α-cristobalite SiO2(101) slab with single (Q3) silanols at a coverage of 4.9 nm⁻², C atom (in C6H20HfN3O3Sn; bonded to 3 H and N; C-N 1.45 Å; one of 4 alike) of the adsorbed product of the step Sn-O-H* + Hf(NMe2)4 → Sn-O-Hf(NMe2)3* + HNMe2 (earlier: SnCl4 binds at O-H and loses Cl as HCl, then H2O replaces the grafted group's Cl with OH, releasing HCl (three times)), coverage 0.61 per nm² | PBEsol ΔSCF on r²SCAN+rVV10 geometries (remark: not checked against measurements; the product may have lower forms) | core-level C 1s binding-energy shift (relative to C bonded to 3 H and N in gaseous Hf(NMe2)4): 0.08 eV
Ru(0001), with a quarter layer of O in hcp hollows (2×2), C atom (bonded to H and 2 N; C-N 1.32 to 1.33 Å) of intact adsorbed 1,2,4-triazole, coverage 0.99 per nm² | r²SCAN ΔSCF on r²SCAN+rVV10 geometries (remark: not checked against measurements) | core-level C 1s binding-energy shift (relative to C bonded to H and 2 N in gaseous triazole, 1.32 and 1.34 Å from its heavy neighbours, after adding the adsorbate-free surface's work function): -1.43 eV | initial-state part of the C 1s shift (relative to C bonded to H and 2 N in gaseous triazole, 1.32 and 1.34 Å from its heavy neighbours, after adding the adsorbate-free surface's work function): 1.16 eV | final-state (screening) part of the C 1s shift (relative to C bonded to H and 2 N in gaseous triazole, 1.32 and 1.34 Å from its heavy neighbours, after adding the adsorbate-free surface's work function): -2.59 eV
Si(111), with one H on each top Si atom, C atom (in C2H5; bonded to 3 H and C) of reacted C2H4 (turned into C2H5 (with H from the slab, on Si)), coverage 0.87 per nm² | r²SCAN ΔSCF on r²SCAN+rVV10 geometries (remark: not checked against measurements; other products may be lower) | core-level C 1s binding-energy shift (relative to C bonded to 2 H and C in gaseous C2H4): -1.44 eV | initial-state part of the C 1s shift (relative to C bonded to 2 H and C in gaseous C2H4): 0.14 eV | final-state (screening) part of the C 1s shift (relative to C bonded to 2 H and C in gaseous C2H4): -1.58 eV
pristine AlN(10-10), C atom (bonded to 3 H and Ga, and to Al of the surface) of intact adsorbed GaMe3, coverage 1.08 per nm² | PBEsol ΔSCF on r²SCAN+rVV10 geometries (remark: not checked against measurements; partly dissociated, with a bond stretched by over 18%; at best metastable, as a reacted form is lower) | core-level C 1s binding-energy shift (relative to C bonded to 3 H and Ga in gaseous GaMe3): -0.98 eV
hydroxylated monoclinic ZrO2(-111) surface (4.5 bridging OH/nm²), C atom (in C5HF6O2; bonded to O and 2 C; one of 2 alike) of reacted hexafluoroacetylacetone (enol) (split into C5HF6O2 (on Zr) and H (on O)), coverage 0.75 per nm² | HSE06 ΔSCF on r²SCAN+rVV10 geometries (remark: not checked against measurements; other products may be lower; less sure, as electrons probably drifted into a level that the hole pulls down) | core-level C 1s binding-energy shift (relative to C bonded to O and 2 C in gaseous Hhfac, 1.23, 1.43 and 1.54 Å from its heavy neighbours): -1.70 eV
amorphous InGaZnO4 bearing 6.9 OH groups per square nanometer, C atom (bonded to 3 H and C; one of 2 alike) of intact adsorbed AlMe2(OiPr), coverage 0.86 per nm² | HSE06 ΔSCF on r²SCAN+rVV10 geometries (remark: not checked against measurements; one small patch, and a learned potential made the glass; the surface is metastable, as it has a lower form; a bond of the surface opens) | core-level C 1s binding-energy shift (relative to C bonded to 3 H and C in gaseous AlMe2(OiPr)): -0.83 eV
bare W(110), C atom (in C2H4O; bonded to O and C, and to 3 W of the surface) of reacted acetic acid (split into C2H4O (on W) and O (on W)), coverage 0.88 per nm² | PBEsol ΔSCF on r²SCAN+rVV10 geometries (remark: not checked against measurements; other products may be lower) | core-level C 1s binding-energy shift (relative to C bonded to 2 O and C in gaseous AcOH, after adding the adsorbate-free surface's work function): -5.25 eV
bare monoclinic HfO2(-111), C atom (in C4F5; bonded to 2 F and C) of reacted hexafluorobutadiene (split into C4F5 (on Hf and O) and F (on Hf)), coverage 0.76 per nm² | HSE06 ΔSCF on r²SCAN+rVV10 geometries (remark: not checked against measurements; other products may be lower; less sure, as electrons probably drifted into a level that the hole pulls down) | core-level C 1s binding-energy shift (relative to C bonded to 2 F and C in gaseous C4F6): -0.44 eV
Al2O3(0001) (α phase, clean surface), C atom (bonded to 2 H and 2 C) of intact adsorbed EtCOOH, coverage 0.73 per nm² | r²SCAN ΔSCF on r²SCAN+rVV10 geometries (remark: not checked against measurements; at best metastable, as a reacted form is lower) | core-level C 1s binding-energy shift (relative to C bonded to 2 H and 2 C in gaseous EtCOOH): -0.16 eV | initial-state part of the C 1s shift (relative to C bonded to 2 H and 2 C in gaseous EtCOOH): 0.78 eV | final-state (screening) part of the C 1s shift (relative to C bonded to 2 H and 2 C in gaseous EtCOOH): -0.94 eV
distorted cubic TaN(100) without adsorbates, C atom (bonded to 2 H, O and C) of intact adsorbed EtOH, coverage 0.65 per nm² | PBEsol ΔSCF on r²SCAN+rVV10 geometries (remark: not checked against measurements; the thin slab distorts; the surface is metastable, as it has a lower form; the slab is probably too thin, so it may be 0.4 eV off; the hole is probably overscreened in this small cell) | core-level C 1s binding-energy shift (relative to C bonded to 2 H, O and C in gaseous EtOH, after adding the adsorbate-free surface's work function): -1.21 eV
p(2×2)-O/Ir(111) (0.25 ML, fcc hollow), C atom (in C10H10Co2O4; bonded to O and 2 Co, and to Ir of the surface) of reacted dicobalt hexacarbonyl tert-butylacetylene (split into C10H10Co2O4 (on Ir), CO (on Ir and O) and CO2 (with O from the slab, with no bond to the surface)), coverage 0.98 per nm² | r²SCAN ΔSCF on r²SCAN+rVV10 geometries (remark: not checked against measurements; other products may be lower) | core-level C 1s binding-energy shift (relative to C bonded to O and Co in gaseous CCTBA, after adding the adsorbate-free surface's work function): -2.04 eV | initial-state part of the C 1s shift (relative to C bonded to O and Co in gaseous CCTBA, after adding the adsorbate-free surface's work function): 0.78 eV | final-state (screening) part of the C 1s shift (relative to C bonded to O and Co in gaseous CCTBA, after adding the adsorbate-free surface's work function): -2.82 eV
clean (110) surface of molybdenum, C atom (in CH3; bonded to 3 H, and to 3 Mo of the surface; one of 2 alike) of the adsorbed product of the step AlMe2* → AlMe* + Me* (earlier: AlMe3 monomer dissociates at its bond to Me), coverage 0.89 per nm² | r²SCAN ΔSCF on r²SCAN+rVV10 geometries (remark: not checked against measurements; the product may have lower forms) | core-level C 1s binding-energy shift (relative to C bonded to 3 H and Al in gaseous AlMe3, after adding the adsorbate-free surface's work function): -0.65 eV | initial-state part of the C 1s shift (relative to C bonded to 3 H and Al in gaseous AlMe3, after adding the adsorbate-free surface's work function): 2.63 eV | final-state (screening) part of the C 1s shift (relative to C bonded to 3 H and Al in gaseous AlMe3, after adding the adsorbate-free surface's work function): -3.28 eV
Ti3AlC(001)/a-HfO2/Ti3AlC(001) MIM structure, C atom (bonded to 5 Ti at 2.06 to 2.10 Å and 1 Al at 2.07 Å; bonded to the added Al; 1.9 Å into the electrode from the electrode's outer plane) at Al on Ti's site (in the electrode's outer plane) in a stack | LAK ΔSCF on r²SCAN geometries (remark: atoms' shifts narrowly missed their lab check; one small model of the interface; the stack's own moments are left out) | core-level C 1s binding-energy shift (relative to the same atom without the defect): 0.08 eV
clean (0001) surface of cobalt, C atom (in C6H5S; bonded to H and 2 C, and to Co of the surface; C-C 1.43 to 1.44 Å, C-surface Co 2.04 Å; one of 2 alike) of reacted PhSH (split into C6H5S (on Co) and H (on Co)), coverage 1.19 per nm² | RPBE ΔSCF on r²SCAN+rVV10 geometries (remark: not checked against measurements; other products may be lower) | core-level C 1s binding-energy shift (relative to C bonded to H and 2 C in gaseous PhSH, 1.39 and 1.39 Å from its heavy neighbours, after adding the adsorbate-free surface's work function): -1.15 eV
Ge(100)(2×1) with 0.5 ML OH and 0.5 ML H paired on each dimer, with OH confined to one side of the row, C atom (in C6H18HfN3; bonded to 3 H and N; one of 6 alike) of the adsorbed product of the step O-H* + Hf(NMe2)4 → O-Hf(NMe2)3* + HNMe2, coverage 0.78 per nm² | HSE06 ΔSCF on r²SCAN+rVV10 geometries (remark: not checked against measurements; the product may have lower forms) | core-level C 1s binding-energy shift (relative to C bonded to 3 H and N in gaseous Hf(NMe2)4): -0.72 eV
bare MgO(100), C atom (bonded to 2 F, and to O and Mg of the surface) of intact adsorbed CF2, coverage 0.71 per nm² | PBEsol ΔSCF on r²SCAN+rVV10 geometries (remark: not checked against measurements; at best metastable, as a reacted form is lower) | core-level C 1s binding-energy shift (relative to C bonded to 2 F in gaseous CF2): -5.06 eV
adsorbate-free CoSi2(111) cut to expose an intact Si-Co-Si sandwich layer, C atom (bonded to 3 H and N; one of 6 alike) of intact adsorbed ZrCp(NMe2)3, coverage 0.91 per nm² | RPBE ΔSCF on r²SCAN+rVV10 geometries (remark: not checked against measurements) | core-level C 1s binding-energy shift (relative to C bonded to 3 H and N in gaseous ZrCp(NMe2)3, after adding the adsorbate-free surface's work function): -0.28 eV
4H-silicon carbide [P63mc], C vacancy (VC), 4H polytype, charge -2, on the C site with 4 Si at 1.89 Å, atom: C with 4 Si at 1.85 to 2.14 Å, 3.0 Å from the defect | HSE06 ΔSCF on r²SCAN geometries (remark: such values missed their lab check) | core-level C 1s binding-energy shift (relative to the same site in the perfect crystal): -1.34 eV | core-level C 1s binding-energy shift (relative to the mean over C's sites in the perfect crystal): -1.31 eV
pristine RuAl(110), C atom (bonded to 2 H and O, and to 2 Ru of the surface) of intact adsorbed HCHO, coverage 1.00 per nm² | RPBE ΔSCF on r²SCAN+rVV10 geometries (remark: not checked against measurements) | core-level C 1s binding-energy shift (relative to C bonded to 2 H and O in gaseous HCHO, after adding the adsorbate-free surface's work function): -4.30 eV
β-Si3N4(0001) (6.0 NH2/nm², 6.0 NH/nm²), C atom (in C7H13N2Zr; bonded to H, 2 C and Zr; one of 5 alike) of the adsorbed product of the step N-Zr(C5H5)(NMe2)2* + NH3 → N-Zr(C5H5)(NH2)(NMe2)* + HNMe2 (earlier: ZrCp(NMe2)3 binds at N-H and loses NMe2 as HNMe2), coverage 0.67 per nm² | r²SCAN ΔSCF on r²SCAN+rVV10 geometries (remark: not checked against measurements; the product may have lower forms) | core-level C 1s binding-energy shift (relative to C bonded to H, 2 C and Zr in gaseous ZrCp(NMe2)3): -0.94 eV | initial-state part of the C 1s shift (relative to C bonded to H, 2 C and Zr in gaseous ZrCp(NMe2)3): -0.23 eV | final-state (screening) part of the C 1s shift (relative to C bonded to H, 2 C and Zr in gaseous ZrCp(NMe2)3): -0.71 eV